DFT results

r2SCAN molecular dynamics run on initially bare Ge(100), with buckled dimers (p(2×2)), then modified (added O: 3.1 per nm²), recoil ejection of Ge from the surface, kick along the outward normal to the Ge atom, which has 1 Ge-Ge and 3 Ge-O bonds to the surface and is outermost, 1.28 nm² cell at 0 K (remark: not checked against measurements) finished: outward kinetic energy left to the GeO once it has escaped (estimated after a recoil of 5.088 eV) = 0.95 eV, outward kinetic energy left to the GeO once it has escaped (estimated after a recoil of 6.318 eV) = 2.13 eV, outward kinetic energy left to the GeO once it has escaped (estimated after a recoil of 10.53 eV) = 5.93 eV